DFT results

crystal, functional, remark, result
AlH₃F surface species on a RuAl(100) slab with aluminum termination, rev-vdW-DF2, -, shortest Al_ads–Al_surf distance 2.60 Å; minimum bond length from adsorbed-species aluminum to surface ruthenium 2.62 Å; minimum bond length from adsorbed-species fluorine to surface aluminum 1.88 Å; minimum bond length from adsorbed-species hydrogen to surface aluminum 1.81 Å; internal Al-F bond length of the adsorbate 1.87 Å; longest intra-adsorbate Al-H bond length 1.75 Å
atomic Al adsorbed on Al/Sc-terminated Al3Sc(111), rev-vdW-DF2, -, shortest Al_ads–Al_surf distance 2.60 Å
Al(CH3CH(CH2)CH3)3 adsorbed on Al-terminated θ-CuAl2(001), rev-vdW-DF2, "some starts fell apart, so it may be short-lived", shortest Al_ads–Al_surf distance 2.75 Å; minimum bond length from adsorbed-species carbon to surface aluminum 2.38 Å; longest intra-adsorbate Al-C bond length 2.12 Å; largest C-C bond length inside the adsorbate 1.55 Å